First-principles data

- amorphous Al3O3N, one N2 molecule, at one cell's lowest site, centred 2.53 Å from the nearest atom of the undisturbed glass, closest contact N to O 2.59 Å: r2SCAN+rVV10 (remark: not checked against measurements; a learned potential made the glass; bonds of the glass change; for the intact gas, which may also react with the glass) solution energy (from the free gas, negative if bound) 1.05 eV, zero-point correction to the solution energy 0.06 eV